Calculated properties

DFT-r2SCAN predicts that the 193Ir Mössbauer spectrum of SrZrTaIr2 [I-4m2] has a δIS (Ir, rel. to Ir metal) of 2.74 mm/s.
DFT-r2SCAN predicts that cubic Sc2RuZn [#225] has a heat of formation of -0.5 eV atom⁻¹.